formula; system; functional; remark; result
Si–O scission in Si(OH)2F-OH(aq) by H3PO4 + H3O⁺; 1 M pre-complexed etchant, +3 explicit H2O, associative route; ωB97M-V/SMD//B3LYP-D4; this method missed its lab check; "Gibbs energy barrier at 25 °C (largest rise from the reactants or any minimum reached first) 48.0 kJ/mol; log10 of the Eyring rate per bond in s⁻¹ (25 °C, 1 mol/L of preassociated etchant) 4.4"
reaction in which ClO⁻ in water oxidizes the silicon–silicon bond of the Si model cluster SiH2F-SiH3; microsolvated by 3 additional H2O, etchant at 1 M, multistep oxidative route, not the lowest identified; ωB97M-V/C-PCM//B3LYP-D4; "this method missed its lab check; only the oxidant's O transfer was searched, and its Cl transfer may be much faster"; Gibbs energy barrier at 25 °C (largest rise from the reactants or any minimum reached first) 46.4 kJ/mol
the aqueous cleavage of the Ge-Ge bond of GeH(OH)2-GeH3 (a cluster model of germanium) by F⁻ with NH4⁺; 3 further explicit waters, etchant at 1 mol/L, its parts already together, an alternative to the lowest path found, associative path; ωB97M-V/SMD//B3LYP-D4; "this method missed its lab check; ωB97M-V's barriers for Ge and SiGe are far above those from measured etch rates"; Gibbs energy barrier at 25 °C (largest rise from the reactants or any minimum reached first) 125.0 kJ/mol
aqueous cleavage of the Ti-N bond of Ti(NH2)3-NHTi(NH2)3 (a cluster model of a nitrogen-rich nitride of Ti) by HF2⁻; 3 additional explicit waters, etchant concentration 1 mol L⁻¹, via initial coordination of the entering ligand to the metal, not the lowest route located; ωB97M-V/SMD//B3LYP-D4; "this method missed its lab check; the metal has fewer neighbors than in many solids, so may react far more easily than its film; the metal may hold too few waters; ωB97M-V's barriers on metals are below measured ones; forms with a further bridge, which can be much lower, were left out"; Gibbs energy barrier at 25 °C (largest rise from the reactants or any minimum reached first) 48.7 kJ/mol
splitting of the Si–Br bond in Si(SiH3)3–Br (a cluster mimicking Si after halogen-based etching) by molecular water under aqueous conditions; no added explicit water, 1 mol L⁻¹ etchant, direct reaction path bypassing any adduct; DLPNO-CCSD(T)/CBS//B3LYP-D4 plus ωB97M-V/SMD solvation; "this method missed its lab check; rough, as its top isn't a saddle"; "Gibbs energy barrier at 25 °C (largest rise from the reactants or any minimum reached first) 117.4 kJ/mol; log10 of the Eyring rate per bond in s⁻¹ (25 °C, in pure water) -7.8"
In–O bond cleavage in In(OH)2(H2O)-OIn(OH)2(H2O) (a cluster model of In2O3) by H3PO4 in aqueous solution; 3 additional explicit water molecules, 1 M etchant, pathway in which the metal first binds the incoming group; ωB97M-V/C-PCM//B3LYP-D4; "this method missed its lab check; the metal has fewer neighbors than in many solids, so may react far more easily than its film; the metal may hold too few waters; ωB97M-V's barriers on metals are below measured ones; forms with a further bridge, which can be much lower, were left out"; "Gibbs energy barrier at 25 °C (largest rise from the reactants or any minimum reached first) 41.7 kJ/mol; log10 of the Eyring rate per bond in s⁻¹ (25 °C, 1 mol/L of etchant) 5.5"
aqueous reaction in which HF breaks the Ge-Ge bond of the Ge model cluster Ge(OH)2F-GeH3; with 3 extra explicit water molecules and 1 M etchant, via an associative route other than the lowest route identified; ωB97M-V/SMD//B3LYP-D4; "this method missed its lab check; the vibrations don't confirm a saddle; ωB97M-V's barriers for Ge and SiGe are far above those from measured etch rates"; Gibbs energy barrier at 25 °C (largest rise from the reactants or any minimum reached first) 176.5 kJ/mol
wet-etch step in which aqueous HF2⁻ breaks the Si-O bond of the SiO2 cluster model Si(OH)3-OSi(OSiH3)3; with 3 extra explicit water molecules and 1 M etchant, via an associative route other than the lowest route identified; r²SCAN-D4/SMD//B3LYP-D4; this method missed its lab check; Gibbs energy barrier at 25 °C (largest rise from the reactants or any minimum reached first) 37.4 kJ/mol
aqueous oxidation of the Si-Si bond of Si(OH)3-SiH2CH3 (a cluster model of carbon-doped silicon) by HO2⁻; 3 extra explicit H2O, [etchant] = 1 M, multistep oxidation pathway; ωB97M-V/SMD//B3LYP-D4; this method missed its lab check; "Gibbs energy barrier at 25 °C (largest rise from the reactants or any minimum reached first) 40.4 kJ/mol; log10 of the Eyring rate per bond in s⁻¹ (25 °C, 1 mol/L of etchant) 5.7; log10 of the second-order Eyring rate constant per bond in L mol⁻¹ s⁻¹ (25 °C, dilute limit) 7.7"
the aqueous cleavage of the Hf-O bond of Hf(OH)3-OY(OH)2(H2O) (a cluster model of doped or mixed HfO2) by acid hydrolysis with H3O⁺; 3 further explicit waters, etchant at 1 mol/L, hydrolysis; PBE0-D3(BJ)/SMD//B3LYP-D4; "this method missed its lab check; the metal has fewer neighbors than in many solids, so may react far more easily than its film; the metal may hold too few waters; ωB97M-V's barriers on metals are below measured ones; forms with a further bridge, which can be much lower, were left out"; "Gibbs energy barrier at 25 °C (largest rise from the reactants or any minimum reached first) 40.5 kJ/mol; log10 of the Eyring rate per bond in s⁻¹ (25 °C, 1 mol/L of etchant) 5.7"
Si–Si bond cleavage in the silicon cluster model SiH(SiH3)(OH)-SiH3 by OH⁻ in the presence of N(CH3)4⁺ in aqueous solution; 1 M pre-complexed etchant, +3 explicit H2O, associative route; LC-ωPBE-D3(BJ)/SMD//B3LYP-D4; this method missed its lab check; "Gibbs energy barrier at 25 °C (largest rise from the reactants or any minimum reached first) 53.1 kJ/mol; log10 of the Eyring rate per bond in s⁻¹ (25 °C, 1 mol/L of preassociated etchant) 3.5"
breaking of the Si-N bond by F⁻(aq) in silicon nitride modeled as the cluster SiF3-N(SiH3)2; 1 extra explicit H2O, etchant concentration 1 mol/L, stepwise via adduct; r²SCAN-D4/SMD//B3LYP-D4; "this method missed its lab check; with so few waters the barrier may be far off; ωB97M-V's Si-N barriers are far below those from measured etch rates"; "Gibbs energy barrier at 25 °C (largest rise from the reactants or any minimum reached first) 61.7 kJ/mol; log10 of the Eyring rate per bond in s⁻¹ (25 °C, 1 mol/L of etchant) 2.0"
Ge–O bond cleavage in Ge(OH)3-OGe(OH)3 (a cluster model of GeO2) by HF in aqueous solution; associative pathway, 2 additional explicit waters, etchant concentration 1 mol/L; PBE0-D3(BJ)/SMD//B3LYP-D4; this method missed its lab check; "Gibbs energy barrier at 25 °C (largest rise from the reactants or any minimum reached first) 40.3 kJ/mol; log10 of the Eyring rate per bond in s⁻¹ (25 °C, 1 mol/L of etchant) 5.7"
aqueous oxidation of the Si-Sb bond of SiH2(OH)-SbH2 (a cluster model of antimony-doped silicon) by ClO⁻; microsolvated by 3 additional H2O, etchant at 1 M, multistep oxidative route, not the lowest identified; LC-ωPBE-D3(BJ)/SMD//B3LYP-D4; "this method missed its lab check; only the oxidant's O transfer was searched, and its Cl transfer may be much faster"; Gibbs energy barrier at 25 °C (largest rise from the reactants or any minimum reached first) 47.1 kJ/mol
the aqueous cleavage of the Ti-N bond of TiF3-NHTi(OH)3 (a cluster model of the oxidised surface of a nitride of Ti) by OH⁻; 3 further explicit waters, etchant at 1 mol/L, hydrolysis; ωB97M-V/SMD//B3LYP-D4; "this method missed its lab check; rough, as its top isn't a saddle; the metal has fewer neighbors than in many solids, so may react far more easily than its film; the metal may hold too few waters; ωB97M-V's barriers on metals are below measured ones; forms with a further bridge, which can be much lower, were left out"; "Gibbs energy barrier at 25 °C (largest rise from the reactants or any minimum reached first) 26.7 kJ/mol; log10 of the Eyring rate per bond in s⁻¹ (25 °C, 1 mol/L of etchant) 8.1"
Al–O bond cleavage in AlF2(H2O)-OAl(OH)2(H2O) (a cluster model of Al2O3) by HCl in aqueous solution; 3 more waters included explicitly, 1 mol dm⁻³ etchant with its components already associated, metal first takes up the new ligand; LC-ωPBE-D3(BJ)/SMD//B3LYP-D4; "this method missed its lab check; the metal has fewer neighbors than in many solids, so may react far more easily than its film; the metal may hold too few waters; ωB97M-V's barriers on metals are below measured ones; forms with a further bridge, which can be much lower, were left out"; "Gibbs energy barrier at 25 °C (largest rise from the reactants or any minimum reached first) 58.7 kJ/mol; log10 of the Eyring rate per bond in s⁻¹ (25 °C, 1 mol/L of preassociated etchant) 2.5"
Si–N bond scission by NH4⁺/HF2⁻ in water for the Si(NHSiH3)2(NH2)-NHSiH3 cluster model of silicon nitride; 1 M pre-complexed etchant, +3 explicit H2O, associative route; ωB97M-V/C-PCM//B3LYP-D4; "this method missed its lab check; probably overstates the barrier, as another protonated group would leave first; ωB97M-V's Si-N barriers are far below those from measured etch rates"; "Gibbs energy barrier at 25 °C (largest rise from the reactants or any minimum reached first) 45.4 kJ/mol; log10 of the Eyring rate per bond in s⁻¹ (25 °C, 1 mol/L of preassociated etchant) 4.8"
Si-N cleavage reaction in the SiN_x wet etch by aqueous H3PO4 (model cluster Si(NH2)2(OH)-NHSiH3); with 2 extra explicit water molecules and 1 M etchant, via an associative route other than the lowest route identified; ωB97M-V/SMD//B3LYP-D4; "this method missed its lab check; rough, as a constrained structure stands in for a saddle; ωB97M-V's Si-N barriers are far below those from measured etch rates"; Gibbs energy barrier at 25 °C (largest rise from the reactants or any minimum reached first) 61.5 kJ/mol
the aqueous oxidation of the Si-Ge bond of Si(GeH3)(OH)F-GeH3 (a cluster model of SiGe) by peracetic acid; 3 further explicit waters, etchant at 1 mol/L, multistep oxidation; ωB97M-V/SMD//B3LYP-D4; "this method missed its lab check; ωB97M-V's barriers for Ge and SiGe are far above those from measured etch rates"; "Gibbs energy barrier at 25 °C (largest rise from the reactants or any minimum reached first) 65.6 kJ/mol; log10 of the Eyring rate per bond in s⁻¹ (25 °C, 1 mol/L of etchant) 1.3; log10 of the second-order Eyring rate constant per bond in L mol⁻¹ s⁻¹ (25 °C, dilute limit) 1.3"
Si–O bond cleavage in Si(OSiH3)3-OH (a cluster model of SiO2) by NH3 in aqueous solution; associative pathway, 3 additional explicit waters, etchant concentration 1 mol/L; PBE0-D3(BJ)/SMD//B3LYP-D4; this method missed its lab check; "Gibbs energy barrier at 25 °C (largest rise from the reactants or any minimum reached first) 127.9 kJ/mol; log10 of the Eyring rate per bond in s⁻¹ (25 °C, 1 mol/L of etchant) -9.6"
H2PO4⁻-induced splitting of the Si–N bond of the water-solvated silicon nitride cluster SiH(OH)2-NHSiH3; with 3 extra explicit water molecules and 1 M etchant, via an associative route other than the lowest route identified; ωB97M-V/C-PCM//B3LYP-D4; "this method missed its lab check; rough, as a constrained structure stands in for a saddle; ωB97M-V's Si-N barriers are far below those from measured etch rates"; Gibbs energy barrier at 25 °C (largest rise from the reactants or any minimum reached first) 65.8 kJ/mol
aqueous cleavage of the Sn-O bond of Sn(CH3)(OH)2-OSn(OH)2CH3 (a cluster model of a tin-oxo resist) by HF2⁻ with NH4⁺; 3 more waters included explicitly, 1 mol dm⁻³ etchant with its components already associated, metal first takes up the new ligand; LC-ωPBE-D3(BJ)/SMD//B3LYP-D4; "this method missed its lab check; the metal has fewer neighbors than in many solids, so may react far more easily than its film; the metal may hold too few waters; ωB97M-V's barriers on metals are below measured ones; forms with a further bridge, which can be much lower, were left out"; "Gibbs energy barrier at 25 °C (largest rise from the reactants or any minimum reached first) 33.3 kJ/mol; log10 of the Eyring rate per bond in s⁻¹ (25 °C, 1 mol/L of preassociated etchant) 7.0"
OH⁻-induced Si-H bond rupture in the SiH2(CH3)-H cluster of hydrogen-rich SiC or SiCO in water; with 3 extra explicit water molecules and 1 M etchant, via an associative route other than the lowest route identified; ωB97M-V/C-PCM//B3LYP-D4; this method missed its lab check; Gibbs energy barrier at 25 °C (largest rise from the reactants or any minimum reached first) 77.3 kJ/mol
H2O, assisted by H3PO4, cleaving the Si-Si bond of SiHF-Si in water on an edge of a ten-atom silicon cluster capped with H modelling a (100) surface; associative pathway, 3 additional explicit waters, etchant concentration 1 mol/L; ωB97M-V/C-PCM//B3LYP-D4; this method missed its lab check; "Gibbs energy barrier at 25 °C (largest rise from the reactants or any minimum reached first) 107.3 kJ/mol; log10 of the Eyring rate per bond in s⁻¹ (25 °C, 1 mol/L of etchant) -6.0"